Calculated properties

Q: What does rVV10 give for monoclinic As₃Se₄ (space group C2/m)?
A: The electronic DOS in a window of about ±0.4 eV centered on the Fermi energy is 0.246 states/eV per atom.

Q: What does OFR2 give for tetragonal ZrCr₂Al₄ (space group I4/mmm)?
A: The electronic DOS in a window of about ±0.4 eV centered on the Fermi energy is 0.728 states/eV per atom.

Task: estimate the HSE06 hybrid DFT result for the neutral carbon interstitial in cubic Nb₆PdGa (space group Pm3̄) (32-atom supercell).
Answer: electronic DOS in a window of about ±0.4 eV centered on the Fermi energy 0.840 states/eV per atom

Task: estimate the DFT (PBEsol) result for a neutral tin vacancy in hexagonal Zr₅AlSn₃ (space group P6₃/mcm) (36-atom supercell).
Answer: electronic DOS in a window of about ±0.4 eV centered on the Fermi energy 0.750 states/eV per atom

Q: What does HSE06+D3(BJ) give for a neutral tellurium-on-sulfur antisite defect (next to 3 Hf) in trigonal Hf₂ZrS₄Te₂ (space group P3̄m1) (36-atom supercell)?
A: The electronic DOS in a window of about ±0.4 eV centered on the Fermi energy is 0.149 states/eV per atom.

Q: What does HSE06 hybrid DFT give for a neutral lanthanum-on-antimony antisite defect in monoclinic La₄GaSb (space group C2/c) (24-atom supercell)?
A: The electronic DOS in a window of about ±0.4 eV centered on the Fermi energy is 0.862 states/eV per atom.

Q: What does AM05 give for Ir substituting for Co (next to 5 Si and 3 V) in VCo2Si3 (space group R3m) (1 in 8)?
A: The electronic DOS in a window of about ±0.4 eV centered on the Fermi energy is 0.527 states/eV per atom.

Task: estimate the SOGGA result for tetragonal Rh₃In (space group I4/mmm).
Answer: electronic DOS in a window of about ±0.4 eV centered on the Fermi energy 1.062 states/eV per atom

Task: estimate the DFT (PBEsol) result for a neutral iron-on-nickel antisite defect (next to 2 Fe, 2 Mn, 6 Ni and 2 Pd) in tetragonal MnFePd₃Ni₃ (space group P4mm) (32-atom supercell).
Answer: electronic DOS in a window of about ±0.4 eV centered on the Fermi energy 0.775 states/eV per atom, spin polarisation of the electronic states near the Fermi level -28.09 %, total spin moment ms of the cell 40.05 Bohr magnetons and largest atomic spin magnetic moment 3.706 Bohr magnetons

Task: estimate the BEEF-vdW result for Ni3Ti-type TiPd₃.
Answer: electronic DOS in a window of about ±0.4 eV centered on the Fermi energy 0.632 states/eV per atom

Q: What does DFT (PBEsol) give for aluminum substituting for platinum in half-Heusler YbPtBi (1 out of 16) (remark: doubtful)?
A: The electronic DOS in a window of about ±0.4 eV centered on the Fermi energy is 5.348 states/eV per atom.

Task: estimate the DFT (PBEsol) result for HfVO4 (space group Pmmm).
Answer: electronic DOS in a window of about ±0.4 eV centered on the Fermi energy 0.413 states/eV per atom, spin polarisation of the electronic states near the Fermi level 97.67 %, shear modulus (VRH average) 94.99 GPa, Young's modulus (Voigt–Reuss–Hill average) 249.7 GPa, largest atomic spin magnetic moment 0.964 Bohr magnetons and Hill-averaged Poisson ratio 0.314